{"compound": "LuMn2Sb2", "space_group": "P-3m1", "method": "DFT (PBEsol)", "Hill shear modulus [GPa]": 25.60, "polycrystalline Young's modulus (Hill) [GPa]": 68.10, "maximum site-projected spin moment [μ_B]": 3.348, "VRH Poisson's ratio": 0.330, "aggregate compressional wave velocity VP [km s⁻¹]": 3.564, "polycrystalline shear wave velocity [km s⁻¹]": 1.794}
{"compound": "Ta5VCN2", "space_group": "P3m1", "method": "DFT (PBEsol)", "Hill shear modulus [GPa]": 133.0, "polycrystalline Young's modulus (Hill) [GPa]": 343.3, "elastic tensor component C11 [GPa]": 468.5, "elastic tensor component C12 [GPa]": 151.7, "elastic tensor component C13 [GPa]": 187.0, "elastic tensor component C33 [GPa]": 469.0}
{"compound": "CsSnH", "space_group": "P2_1/m", "method": "vdW-DF-C09", "Hill shear modulus [GPa]": 6.28, "polycrystalline Young's modulus (Hill) [GPa]": 16.41, "VRH Poisson's ratio": 0.306, "aggregate compressional wave velocity VP [km s⁻¹]": 2.256, "polycrystalline shear wave velocity [km s⁻¹]": 1.192}
{"compound": "CdHg3Zn2Se6", "space_group": "P1", "method": "Stillinger-Weber (force field)", "Hill shear modulus [GPa]": 23.10, "polycrystalline Young's modulus (Hill) [GPa]": 60.93, "frequency of the highest optical mode at Γ in the computed cell [cm^-1]": 307.7, "ΔH_mix relative to Cd2ZnSe3 (Imm2) and Hg2ZnSe3 (Imm2) [meV/atom]": 0.085, "VRH Poisson's ratio": 0.319, "aggregate compressional wave velocity VP [km s⁻¹]": 3.528}